[ωB97M-V with measured sublimation enthalpies] solid molybdenum formation via MoCl4(g) + 2/3 (CH3)2NNH2(g) → Mo(s) + 4/3 HCN(g) + 4 HCl(g) (remark: this method missed its lab check): ΔrH(298 K) = 0.89 eV
[ωB97M(2) with measured sublimation enthalpies] reaction Rh(CH2CHCH2)3(g) + 18 N2O(g) → Rh(s) + 9 CO2(g) + 15/2 H2(g) + 18 N2(g) (remark: the same calculation in ωB97M-V missed its lab check): ΔrH(298 K) = -54.28 eV
[ωB97M(2) with measured sublimation enthalpies] reaction Ru(tmm)(CO)3(g) + 4 HCOOH(g) → Ru(s) + 11 CO(g) + 7 H2(g), tmm: trimethylenemethane (remark: the same calculation in ωB97M-V missed its lab check): ΔrH(298 K) = 7.66 eV
[ωB97M-V with measured sublimation enthalpies] reaction Ir(CH2CHCHCH2)Cp(g) + 15/2 chd(g) → Ir(s) + 17/2 C6H6(g) + 4 H2(g) + 3 CH4(g), chd: 1,3-cyclohexadiene (remark: this method missed its lab check): ΔrH(298 K) = -6.19 eV